First-principles data

At the revPBE level, TaW2 (P-3m1) (remark: doubtful) shows a Fermi-surface average of vF of 7.052 10⁵ m/s. According to PBEsol, hcp Gd has a Fermi-surface average of vF of 2.189 10⁵ m/s and a largest atomic spin magnetic moment of 7.009 μ_B. In experiments on Gd (P63/mmc), the ordered moment is 6.44 μB (single crystal, for Gd, local 4f moment by spin density integration, below saturation at unstated measurement temperature, excludes conduction electron polarization, polarized neutron diffraction). At the PBE level, HfZrN2 (P-6m2) (remark: doubtful) shows a Fermi-surface average of vF of 5.674 10⁵ m/s. At the PBEsol level, WC-type NV shows a Fermi-surface average of vF of 2.524 10⁵ m/s.